DFT results

Compound, Symmetry, Method, Bulk modulus B0 [GPa]
Ho2Ni12P7, P-6, DFT-r2SCAN, 188
Ru5CuAl6, Immm, DFT-r2SCAN, 204
In2SnSiP4, Fmm2, DFT-r2SCAN, 60
L12 Ni3Pd, -, DFT-r2SCAN, 206
BaSr2CaZn, P4/mmm, DFT-r2SCAN, 16
β-AgCuPO4, -, DFT-r2SCAN, 76
Ni3InSnS2, R-3m, DFT-r2SCAN, 80
FeRhAl2, P4/mmm, DFT-r2SCAN, 164